When a Ga atom (neighbours O at 1.85, 1.86 and 1.87 Å; H at 1.57 Å; nearest metal Zn at 2.63 Å; 1.57 Å from the defect) at interstitial H (charge -1; as H on metal; nearest metals Ga at 1.6 Å, Ga at 2.0 Å, In at 2.6 Å, Zn at 3.5 Å and Zn at 3.5 Å) in InGaZnO4 quenched into the amorphous state at 270 K ps⁻¹ is calculated with LAK on r²SCAN geometries (remark: such values missed their lab check; a learned potential made the glass; usually not the lowest form at this charge), the gallium-71 quadrupolar coupling C_Q is -15.2 MHz and the EFG tensor asymmetry is 0.19.